Relaxed structures from a DFT study of Li on Zn's site next to Li on Zn's site in ZnO (P63mc)

They can include metastable forms and reference structures, such as a clean host or a free molecule. Learned potentials proposed many of the starting structures, and made any amorphous part.

A periodic cell (Li2O150Zn148, charge -1, net moment 1 μB), relaxed in HSEsol:
300
Lattice="16.0773 0 0 -8.0386 13.9233 0 0 0 15.5023" pbc="T T T"
Zn 9.639 1.852 -0.001
Zn 12.865 1.852 0
Zn -1.607 4.637 0.001
Zn 8.037 4.639 0.001
Zn 11.253 4.639 0.001
Zn -3.211 7.417 0.002
Zn -0.001 7.429 -0.001
Zn 6.43 7.429 -0.001
Zn 9.64 7.424 0.001
Zn -4.818 10.154 0.02
Li -6.642 13.141 0.096
Li -3.133 13.091 0.064
O -0.005 1.862 1.964
O 3.214 1.87 1.969
O 6.439 1.869 1.966
O 9.649 1.859 1.966
O 12.86 1.858 1.966
O -1.611 4.644 1.967
O 1.604 4.648 1.963
O 4.824 4.649 1.963
O 8.042 4.648 1.967
O 11.254 4.643 1.967
O -3.217 7.426 1.967
O -0.001 7.426 1.966
O 3.214 7.428 1.965
O 6.43 7.426 1.966
O 9.647 7.427 1.966
O -4.826 10.204 1.964
O -1.606 10.203 1.965
O 1.608 10.209 1.962
O 4.82 10.21 1.963
O 8.034 10.203 1.967
O -6.436 12.993 1.962
O -3.21 13.002 1.981
O 0.004 12.994 1.96
O 3.215 12.995 1.964
O 6.427 12.993 1.962
Zn 1.615 0.904 2.547
Zn 4.82 0.909 2.545
Zn -4.82 12.107 2.523
Zn 8.033 0.925 2.57
Zn 11.253 0.926 2.58
Zn 14.475 0.924 2.571
Zn 0.002 3.71 2.577
Zn 3.215 3.711 2.571
Zn 6.429 3.714 2.576
Zn 9.645 3.712 2.582
Zn 12.862 3.712 2.583
Zn -1.608 6.5 2.584
Zn 1.607 6.499 2.581
Zn 4.821 6.499 2.581
Zn 8.037 6.502 2.584
Zn 11.253 6.5 2.584
Zn -3.214 9.29 2.583
Zn -0.002 9.286 2.578
Zn 3.214 9.285 2.58
Zn 6.429 9.285 2.58
Zn 9.642 9.29 2.585
Zn -1.636 12.081 2.55
Zn 1.602 12.069 2.574
Zn 4.826 12.068 2.576
Zn 8.064 12.077 2.556
O 1.604 0.934 4.535
O 4.826 0.939 4.538
O 8.043 0.931 4.542
O 11.254 0.929 4.548
O 14.465 0.93 4.543
O -0.003 3.718 4.546
O 3.214 3.724 4.543
O 6.433 3.722 4.546
O 9.647 3.715 4.55
O 1.607 6.501 4.549
O 4.822 6.501 4.549
O -3.216 9.278 4.549
O 0.003 9.279 4.547
O 3.215 9.282 4.548
O 6.426 9.28 4.549
O -4.826 12.061 4.529
O -1.599 12.062 4.539
O 1.611 12.066 4.544
O 4.82 12.066 4.546
O 8.03 12.063 4.54
O 12.86 3.714 4.55
O -1.609 6.498 4.551
O 8.038 6.5 4.551
O 11.253 6.497 4.551
O 9.644 9.278 4.551
Zn 0.002 1.855 5.15
Zn 3.214 1.857 5.137
Zn 6.429 1.857 5.147
Zn -6.428 12.995 5.127
Zn -3.218 12.996 5.119
Zn -0.002 12.995 5.15
Zn 9.645 1.856 5.163
Zn 12.863 1.855 5.163
Zn -1.608 4.641 5.166
Zn 1.607 4.642 5.161
Zn 4.822 4.642 5.161
Zn 8.038 4.642 5.166
Zn 11.254 4.641 5.168
Zn -3.217 7.426 5.167
Zn -0.001 7.427 5.166
Zn 3.214 7.427 5.166
Zn 6.43 7.427 5.167
Zn 9.646 7.427 5.168
Zn -4.824 10.22 5.15
Zn -1.607 10.215 5.153
Zn 1.606 10.212 5.163
Zn 4.822 10.212 5.164
Zn 8.036 10.214 5.156
Zn 3.215 12.995 5.162
Zn 6.432 12.995 5.153
O -0.004 1.859 7.12
O 3.213 1.862 7.11
O 6.435 1.861 7.117
O 9.648 1.858 7.13
O 12.86 1.857 7.131
O -1.609 4.641 7.133
O 1.606 4.643 7.129
O 4.823 4.644 7.129
O 8.039 4.643 7.133
O 11.254 4.641 7.135
O -3.216 7.423 7.134
O 0 7.425 7.133
O 3.215 7.427 7.134
O 6.43 7.426 7.134
O 9.646 7.424 7.134
O -4.824 10.207 7.123
O -1.606 10.207 7.122
O 1.608 10.211 7.13
O 4.822 10.211 7.132
O 8.036 10.208 7.125
O -6.433 12.995 7.107
O -3.215 12.996 7.101
O 0.004 12.997 7.12
O 3.215 12.995 7.13
O 6.427 12.996 7.123
Zn 1.609 0.928 7.724
Zn 4.821 0.929 7.717
Zn 8.036 0.928 7.741
Zn 11.253 0.928 7.749
Zn 14.471 0.928 7.743
Zn 0.001 3.71 7.746
Zn 3.215 3.709 7.742
Zn 6.429 3.711 7.745
Zn -3.215 9.285 7.741
Zn -0.001 9.284 7.748
Zn 6.431 9.284 7.749
Zn 9.645 9.285 7.742
Zn -4.823 12.072 7.721
Zn -1.611 12.07 7.723
Zn 1.605 12.069 7.747
Zn 4.824 12.069 7.748
Zn 8.041 12.07 7.731
Zn 9.645 3.712 7.751
Zn 12.862 3.712 7.751
Zn -1.607 6.497 7.752
Zn 1.608 6.496 7.752
Zn 4.822 6.497 7.752
Zn 8.037 6.498 7.753
Zn 11.253 6.498 7.753
Zn 3.214 9.284 7.752
O 1.608 0.929 9.69
O 4.822 0.933 9.681
O 8.037 0.928 9.706
O 11.253 0.928 9.715
O 14.47 0.928 9.708
O 0.001 3.712 9.711
O 3.215 3.711 9.707
O 6.429 3.713 9.71
O 9.645 3.712 9.717
O 12.861 3.712 9.717
O -1.607 6.496 9.717
O 1.607 6.496 9.717
O 4.822 6.497 9.717
O 8.037 6.497 9.718
O 11.253 6.497 9.718
O -3.213 9.281 9.708
O 0 9.283 9.713
O 3.215 9.283 9.718
O 6.43 9.283 9.715
O 9.643 9.281 9.709
O -4.824 12.067 9.692
O -1.605 12.067 9.689
O 1.606 12.068 9.712
O 4.823 12.068 9.714
O 8.038 12.068 9.697
Zn 3.217 1.849 10.329
Zn 0.007 1.851 10.331
Zn 6.423 1.852 10.329
Zn 9.641 1.853 10.334
Zn 12.864 1.853 10.335
Zn -1.605 4.637 10.335
Zn 1.611 4.636 10.336
Zn 4.82 4.636 10.336
Zn 8.034 4.638 10.336
Zn 11.253 4.639 10.337
Zn -3.214 7.427 10.333
Zn 0.001 7.428 10.337
Zn 3.215 7.425 10.338
Zn 6.429 7.428 10.338
Zn 9.644 7.428 10.335
Zn -4.823 10.212 10.315
Zn -1.609 10.22 10.33
Zn 1.605 10.213 10.337
Zn 4.823 10.212 10.337
Zn 8.039 10.218 10.333
Zn -6.432 13 10.312
Zn -3.211 13.003 10.302
Zn -0.007 12.995 10.332
Zn 3.214 12.994 10.336
Zn 6.436 12.994 10.334
O 3.215 1.846 12.282
O 0.003 1.85 12.289
O 6.427 1.853 12.286
O 9.644 1.854 12.298
O 12.862 1.854 12.299
O -1.606 4.638 12.299
O 1.61 4.638 12.299
O 4.82 4.638 12.299
O 8.036 4.64 12.299
O 11.253 4.64 12.302
O -3.215 7.424 12.298
O 0 7.428 12.301
O 3.215 7.427 12.302
O 6.429 7.429 12.302
O 9.645 7.427 12.3
O -4.823 10.21 12.282
O -1.612 10.217 12.29
O 1.605 10.212 12.301
O 4.824 10.212 12.301
O 8.041 10.217 12.294
O -6.424 12.992 12.275
O -3.215 13 12.256
O -0.008 12.995 12.291
O 3.213 12.993 12.3
O 6.437 12.994 12.293
Zn -4.82 12.087 12.849
Zn 8.028 0.926 12.92
Zn 11.252 0.927 12.92
Zn 14.477 0.926 12.922
Zn 0.005 3.701 12.919
Zn 3.216 3.69 12.927
Zn 6.425 3.701 12.922
Zn 9.642 3.71 12.92
Zn 12.863 3.709 12.92
Zn -1.606 6.495 12.917
Zn 1.607 6.492 12.921
Zn 4.822 6.492 12.921
Zn 8.035 6.496 12.919
Zn 11.253 6.498 12.92
Zn -3.213 9.286 12.909
Zn -0.009 9.29 12.922
Zn 3.214 9.285 12.921
Zn 6.437 9.29 12.924
Zn 9.645 9.289 12.914
Zn 1.596 12.073 12.922
Zn 4.829 12.072 12.921
Zn 1.613 0.92 12.956
Zn 4.819 0.916 12.961
Zn -1.627 12.081 12.952
Zn 8.052 12.077 12.956
O -4.626 11.961 14.799
O 1.601 0.94 14.88
O 8.041 0.931 14.881
O 11.253 0.931 14.883
O 14.466 0.93 14.883
O 4.828 0.951 14.88
O -0.007 3.718 14.881
O 3.213 3.711 14.885
O 6.438 3.72 14.882
O 9.648 3.714 14.884
O 12.859 3.713 14.884
O -1.608 6.494 14.882
O 1.605 6.497 14.885
O 4.823 6.497 14.885
O 8.038 6.498 14.883
O 11.252 6.498 14.885
O -3.212 9.269 14.876
O -0.008 9.281 14.885
O 3.213 9.285 14.885
O 6.436 9.283 14.886
O 9.647 9.28 14.881
O -1.631 12.065 14.879
O 1.596 12.074 14.885
O 4.819 12.072 14.884
O 8.047 12.069 14.883
Zn 0.022 1.846 15.493
Zn 3.216 1.805 15.492
Zn 6.405 1.842 15.495
Zn 1.611 4.63 15.497
Zn 4.819 4.628 15.497
Zn 3.214 7.425 15.5
Zn -1.616 10.249 15.498
Zn 1.598 10.217 15.496
Zn 4.827 10.215 15.497
Zn 8.045 10.249 15.5
Zn -0.05 12.988 15.491
Zn 3.208 12.995 15.5
Zn 6.457 12.985 15.491

A periodic cell (Li2O150Zn148, charge -2), relaxed in HSEsol:
300
Lattice="16.0773 0 0 -8.0386 13.9233 0 0 0 15.5023" pbc="T T T"
Zn 9.641 1.854 0.002
Zn 12.866 1.854 0.002
Zn -1.607 4.638 0.002
Zn 8.037 4.638 0.002
Zn 11.253 4.642 0.004
Zn -3.221 7.438 0
Zn -0.005 7.429 -0.001
Zn 6.435 7.429 -0.001
Zn 9.65 7.438 0
Zn 3.215 12.996 0
O -0.013 1.868 1.965
O 3.215 1.87 1.962
O 6.442 1.868 1.965
O 9.651 1.86 1.97
O 12.856 1.86 1.97
O -1.612 4.644 1.971
O 1.605 4.647 1.965
O 4.825 4.647 1.965
O 8.041 4.644 1.971
O 11.253 4.64 1.972
O -3.215 7.417 1.969
O 0.002 7.422 1.968
O 3.215 7.426 1.967
O 6.428 7.422 1.968
O 9.644 7.417 1.969
O -4.824 10.191 1.961
O -1.6 10.198 1.962
O 1.611 10.207 1.964
O 4.819 10.207 1.964
O 8.029 10.198 1.962
O -6.446 12.996 1.975
O -3.202 12.996 1.975
O 0.015 12.997 1.965
O 3.215 12.996 1.969
O 6.415 12.997 1.965
Zn 1.611 0.898 2.522
Zn 4.819 0.898 2.522
Zn -4.824 12.101 2.465
Zn -1.634 12.079 2.529
Zn 8.063 12.079 2.529
Zn 8.032 0.924 2.57
Zn 11.253 0.926 2.583
Zn 14.475 0.924 2.57
Zn 0.002 3.71 2.575
Zn 3.215 3.704 2.566
Zn 6.428 3.71 2.575
Zn 9.644 3.713 2.585
Zn 12.863 3.713 2.585
Zn -1.608 6.5 2.583
Zn 1.608 6.496 2.581
Zn 4.822 6.496 2.581
Zn 8.037 6.5 2.583
Zn 11.253 6.501 2.582
Zn -3.219 9.292 2.561
Zn -0.003 9.284 2.573
Zn 3.215 9.282 2.579
Zn 6.432 9.284 2.573
Zn 9.649 9.292 2.561
Zn 1.604 12.066 2.575
Zn 4.826 12.066 2.575
O 1.602 0.941 4.524
O 4.828 0.941 4.524
O 8.045 0.931 4.544
O 14.462 0.931 4.544
O -0.004 3.721 4.547
O 3.215 3.725 4.541
O 6.433 3.721 4.547
O -3.211 9.273 4.538
O 0.006 9.276 4.546
O 6.423 9.276 4.546
O 9.641 9.273 4.538
O -4.824 12.059 4.505
O -1.593 12.059 4.528
O 1.613 12.064 4.548
O 4.816 12.064 4.548
O 8.022 12.059 4.528
O 11.253 0.929 4.553
O 9.647 3.714 4.554
O 12.86 3.714 4.554
O -1.607 6.496 4.553
O 1.608 6.499 4.551
O 4.822 6.499 4.551
O 8.037 6.496 4.553
O 11.253 6.494 4.552
O 3.215 9.28 4.55
Zn 0.004 1.853 5.142
Zn 3.215 1.852 5.124
Zn 6.425 1.853 5.142
Zn -4.824 10.222 5.119
Zn -1.609 10.214 5.141
Zn 8.039 10.214 5.141
Zn -6.427 12.992 5.088
Zn -3.221 12.992 5.088
Zn -0.004 12.993 5.145
Zn 6.434 12.993 5.145
Zn 9.644 1.855 5.165
Zn 12.863 1.855 5.165
Zn -1.608 4.641 5.168
Zn 1.608 4.639 5.161
Zn 4.822 4.639 5.161
Zn 8.037 4.641 5.168
Zn 11.253 4.642 5.171
Zn -3.216 7.429 5.162
Zn 0 7.426 5.166
Zn 3.215 7.425 5.168
Zn 6.43 7.426 5.166
Zn 9.646 7.429 5.162
Zn 1.606 10.21 5.163
Zn 4.823 10.21 5.163
Zn 3.215 12.994 5.165
O -0.005 1.86 7.114
O 3.215 1.861 7.1
O 6.435 1.86 7.114
O 9.648 1.858 7.133
O 12.859 1.858 7.133
O -1.609 4.642 7.136
O 1.607 4.643 7.129
O 4.823 4.643 7.129
O 8.039 4.642 7.136
O 11.253 4.641 7.138
O -3.216 7.423 7.13
O 0 7.425 7.135
O 3.215 7.426 7.137
O 6.429 7.425 7.135
O 9.645 7.423 7.13
O -4.824 10.205 7.097
O -1.606 10.206 7.114
O 1.608 10.209 7.132
O 4.821 10.209 7.132
O 8.036 10.206 7.114
O -6.435 12.996 7.076
O -3.213 12.996 7.076
O 0.004 12.996 7.117
O 3.215 12.995 7.133
O 6.426 12.996 7.117
Zn 1.61 0.921 7.71
Zn 4.819 0.921 7.71
Zn 8.033 0.926 7.741
Zn 14.474 0.926 7.741
Zn 0.002 3.708 7.747
Zn 3.215 3.704 7.741
Zn 6.428 3.708 7.747
Zn -3.221 9.29 7.734
Zn -0.006 9.286 7.748
Zn 6.435 9.286 7.748
Zn 9.65 9.29 7.734
Zn -4.824 12.072 7.692
Zn -1.617 12.071 7.717
Zn 1.603 12.068 7.749
Zn 4.827 12.068 7.749
Zn 8.047 12.071 7.717
Zn 11.253 0.927 7.753
Zn 9.644 3.712 7.755
Zn 12.862 3.712 7.755
Zn -1.609 6.5 7.754
Zn 1.607 6.495 7.755
Zn 4.823 6.495 7.755
Zn 8.039 6.5 7.754
Zn 11.253 6.501 7.753
Zn 3.215 9.284 7.756
O 1.608 0.927 9.673
O 4.821 0.927 9.673
O 8.036 0.927 9.705
O 11.253 0.928 9.718
O 14.47 0.927 9.705
O 0 3.711 9.711
O 3.215 3.71 9.704
O 6.429 3.711 9.711
O 9.645 3.713 9.72
O 12.862 3.713 9.72
O -1.609 6.498 9.719
O 1.607 6.496 9.721
O 4.823 6.496 9.721
O 8.039 6.498 9.719
O 11.253 6.499 9.717
O -3.218 9.286 9.698
O -0.003 9.284 9.713
O 3.215 9.283 9.721
O 6.432 9.284 9.713
O 9.648 9.286 9.698
O -4.824 12.068 9.653
O -1.61 12.067 9.68
O 1.606 12.068 9.713
O 4.824 12.068 9.713
O 8.04 12.067 9.68
Zn 0.013 1.845 10.33
Zn 3.215 1.84 10.326
Zn 6.417 1.845 10.33
Zn 9.639 1.851 10.338
Zn 12.868 1.851 10.338
Zn -1.603 4.64 10.34
Zn 1.611 4.633 10.34
Zn 4.819 4.633 10.34
Zn 8.033 4.64 10.34
Zn 11.253 4.643 10.341
Zn -3.217 7.439 10.338
Zn -0.002 7.43 10.342
Zn 3.215 7.425 10.343
Zn 6.432 7.43 10.342
Zn 9.647 7.439 10.338
Zn -4.824 10.233 10.33
Zn -1.617 10.223 10.332
Zn 1.602 10.213 10.341
Zn 4.827 10.213 10.341
Zn 8.046 10.223 10.332
Zn -6.42 12.992 10.315
Zn -3.228 12.992 10.315
Zn -0.016 12.991 10.333
Zn 3.215 12.992 10.34
Zn 6.445 12.991 10.333
O 3.215 1.846 12.273
O 0.003 1.851 12.284
O 6.426 1.851 12.284
O 9.644 1.855 12.3
O 12.863 1.855 12.3
O -1.605 4.641 12.303
O 1.61 4.637 12.301
O 4.819 4.637 12.301
O 8.035 4.641 12.303
O 11.253 4.643 12.304
O -3.216 7.432 12.299
O 0 7.429 12.304
O 3.215 7.426 12.306
O 6.429 7.429 12.304
O 9.646 7.432 12.299
O -4.824 10.225 12.276
O -1.613 10.216 12.286
O 1.605 10.211 12.303
O 4.825 10.211 12.303
O 8.043 10.216 12.286
O -6.425 12.995 12.251
O -3.223 12.995 12.251
O -0.009 12.993 12.288
O 3.215 12.991 12.302
O 6.438 12.993 12.288
Zn 8.024 0.921 12.921
Zn 11.253 0.925 12.922
Zn 14.483 0.921 12.921
Zn 0.005 3.695 12.926
Zn 3.215 3.68 12.931
Zn 6.424 3.695 12.926
Zn 9.643 3.711 12.922
Zn 12.864 3.711 12.922
Zn -1.612 6.502 12.924
Zn 1.605 6.491 12.926
Zn 4.824 6.491 12.926
Zn 8.041 6.502 12.924
Zn 11.253 6.507 12.922
Zn -3.23 9.307 12.926
Zn -0.017 9.295 12.928
Zn 3.215 9.287 12.926
Zn 6.447 9.295 12.928
Zn 9.66 9.307 12.926
Zn 1.592 12.073 12.927
Zn 4.838 12.073 12.927
Zn 1.617 0.897 12.958
Zn 4.812 0.897 12.958
Zn -4.824 12.098 13.017
Zn -1.647 12.084 12.96
Zn 8.077 12.084 12.96
O 1.597 0.948 14.872
O 4.833 0.948 14.872
O 8.05 0.935 14.881
O 11.253 0.933 14.885
O 14.457 0.935 14.881
O -0.011 3.715 14.886
O 3.215 3.708 14.887
O 6.441 3.715 14.886
O 9.649 3.714 14.886
O 12.857 3.714 14.886
O -1.612 6.494 14.887
O 1.605 6.493 14.889
O 4.824 6.493 14.889
O 8.042 6.494 14.887
O 11.253 6.491 14.885
O -3.221 9.27 14.882
O -0.006 9.278 14.888
O 3.215 9.284 14.89
O 6.436 9.278 14.888
O 9.651 9.27 14.882
O -4.824 12.082 14.895
O -1.592 12.062 14.876
O 1.61 12.074 14.887
O 4.819 12.074 14.887
O 8.021 12.062 14.876
Zn 0.028 1.825 15.492
Zn 3.215 1.781 15.48
Zn 6.402 1.825 15.492
Zn 1.61 4.62 15.496
Zn 4.82 4.62 15.496
Zn 3.215 7.423 15.5
Zn 1.595 10.218 15.495
Zn 4.834 10.218 15.495
Zn -4.824 10.303 15.478
Zn -1.637 10.253 15.487
Zn 8.067 10.253 15.487
Li -6.392 12.99 15.492
Li -3.256 12.99 15.493
Zn -0.044 12.989 15.492
Zn 6.474 12.989 15.492
